Calculated properties

## GeBi2Te4, nanosheet, +1% in-plane biaxial strain
vdW-DF-cx results
remark: doubtful
E_vac − E_VBM: 5.38 eV